Compound, Case, Functional, Remark, Energy of the molecule beside the bond before it reacts (relative to the free gas and the empty glass) [eV]
amorphous phase of CaMgSi₂O₆, "reaction Si-O + HF → Si-F + H-O of one molecule with one Si-O bond, single typical site: bond length 1.65 Å, Si under attack with 4 O neighbors, departing O with 2 Si neighbors and a bond angle of 121°", r²SCAN+rVV10, not checked against measurements; a learned potential made the glass; other bonds change too; the search is unsure in glasses with a metal, -0.81